DFT results

We ran GLLB-SC on rutile titania (space group P4₂/mnm, #136) (+1.5% shear strain between [100] and [001]) and found that its theoretical band-gap energy is 3.81 eV. Experiment gives unstrained TiO2 (rutile, P42/mnm) a band gap of 3.09 eV (catalyst powder, 3 m2/g).